Calculated properties

Q: What does DFT (r2SCAN) give for rhombohedral CsTl2Bi2Ta3O12 [R-3m]?
A: The mass density is 7.26 g/cm^3 and the cohesion energy is 5.57 eV per atom.

Q: What does DFT (r2SCAN) give for tetragonal RbBa3Hf3O8ClF2 [P4/nmm]?
A: The mass density is 7.10 g/cm^3, the E_hull (compound itself excluded from the hull) is 66 meV/atom and the cohesion energy is 6.43 eV per atom.

Q: What does DFT (r2SCAN) give for hexagonal Mo5N3 [P63/mmc]?
A: The mass density is 9.44 g/cm^3, the E_hull (compound itself excluded from the hull) is 32 meV/atom, the cohesion energy is 5.69 eV per atom and the density of states at the Fermi level is 0.65 per eV per atom.

Q: What does r2SCAN+rVV10 give for triclinic Hg10TcSiSe4S8 [P1]?
A: The mass density is 7.31 g/cm^3, the E_hull (compound itself excluded from the hull) is 226 meV/atom and the cohesion energy is 2.39 eV per atom.

Task: estimate the DFT (r2SCAN) result for trigonal ordered Mg0.125Zn0.875O [P3m1].
Answer: mass density 5.36 g/cm^3, E_hull (compound itself excluded from the hull) 12 meV/atom and cohesion energy 3.96 eV per atom

Task: estimate the r2SCAN+rVV10 result for rhombohedral PuB6O12 [R-3].
Answer: mass density 3.43 g/cm^3, E_hull (compound itself excluded from the hull) 153 meV/atom and cohesion energy 6.45 eV per atom

Task: estimate the DFT (r2SCAN) result for orthorhombic TiAlSi [Fdd2].
Answer: mass density 3.75 g/cm^3, E_hull (compound itself excluded from the hull) 191 meV/atom, cohesion energy 4.68 eV per atom and density of states at the Fermi level 0.68 per eV per atom

Q: What does hybrid DFT (HSE06) give for Zn7TlAlGe7As16 [P-4]?
A: The mass density is 5.35 g/cm^3 and the E_hull (compound itself excluded from the hull) is 17 meV/atom.

Task: estimate the DFT (r2SCAN) result for Cu3MoAsSe3 [R3m].
Answer: mass density 5.70 g/cm^3, E_hull (compound itself excluded from the hull) 10 meV/atom and cohesion energy 3.80 eV per atom

Task: estimate the r2SCAN+U result for monoclinic Ca3ZnFe12Ti16O48 [Cm].
Answer: mass density 4.73 g/cm^3 and E_hull (compound itself excluded from the hull) 49 meV/atom

Task: estimate the DFT (r2SCAN) result for monoclinic Li2YSiN3 [C2/m].
Answer: mass density 3.52 g/cm^3, E_hull (compound itself excluded from the hull) 156 meV/atom and cohesion energy 4.96 eV per atom

Q: What does DFT (r2SCAN) give for monoclinic LiAlGeSiN4 [Pc]?
A: The mass density is 3.86 g/cm^3 and the cohesion energy is 5.18 eV per atom.